Calculated properties

Calculations on SnCaSSe (space group Pmm2, No. 25) with PBEsol yield a bulk modulus B_0 of 50 GPa.

With PBEsol, we obtain for Al3Ga4As3Sb4 (space group R3m, No. 160) an arithmetic mean of the Voigt and Reuss shear moduli of 32.22 GPa, a Young's modulus E in the Hill approximation of 81.55 GPa, a C11 of 104.4 GPa, a C12 of 37.54 GPa, a C13 of 30.22 GPa and a C33 of 116.8 GPa.

Calculations on KCsSe (space group P42/mmc, No. 131) with SG4 yield a C13 of 8.72 GPa, a C33 of 25.21 GPa, a C44 of 3.27 GPa, a Poisson's ratio (Voigt–Reuss–Hill average) of 0.340, a longitudinal sound velocity v_l (polycrystalline) of 2.581 km/s and a polycrystalline transverse sound velocity of 1.272 km/s.

With PET-OMAD-S+D3(BJ) (machine-learned potential), we obtain for AlInSTe (space group Pm, No. 6) a V/N of 23.5 Å³/atom.

With HSE06, we obtain for BiSrBO4 (space group C2/m, No. 12) (using the BaBiBO4 cell parameters) a theoretical band-gap energy of 4.10 eV.

Calculations on Ta7Mo (space group Cmmm) with HSE06 yield a V/N of 17.7 Å³/atom.

Calculations on Al2B3P4Sb (space group R3m, No. 160) with SevenNet-l3i5 (machine-learned potential) yield a formation energy of -0.16 eV per atom.

Calculations on InTi3 (space group Pm-3m, No. 221) with PBEsol+DMFT yield a theoretical band-gap energy of 0.00 eV.

Calculations on PtMg2O4 (space group Pbam, No. 55) with HSE06 yield a lowest ω_opt(Γ) (< 0 if imaginary) of 89.41 cm-1.

Calculations on ZnMgSSe (space group R3m, No. 160) ((10-10) plane strained biaxially by +1.5%) with HSEsol yield a theoretical E_g (direct) of 2.446 eV.

Calculations on MgSeO4 (space group Cmcm, No. 63) with PET-OMAD-S (machine-learned potential) yield a V/N of 12.2 Å³/atom.

With TASK, we obtain for orthorhombic CaCl2 (space group Pnnm, No. 58) a theoretical E_g (direct) of 7.372 eV. As measured, it has a band gap of 10.5 eV (single crystal, XPS and quantum yield).